We ran HSE06 ΔSCF on r2SCAN+rVV10 geometries on a surface Hf atom (bonded to 3 O and 4 F, and to O of the adsorbate; 2.2 Å below the adsorbate-free surface's top heavy atom) beside intact adsorbed RuO4 on HfO2(-111) (monoclinic, fluorinated, F coverage 18.3 nm⁻²) (adsorbed at a surface density of 0.76 × 10¹⁴ per cm²) (remark: its lab check passed, but had no case like this; the surface is metastable, as it has a lower form; its calibration, in a metal, may not carry over; a bond of the surface opens; less sure for a transition metal in a compound) and found that its Hf 4f7/2 XPS peak position on a binding-energy scale zeroed at the adsorbate-free surface's vacuum level and calibrated with one measured line is 24.95 eV.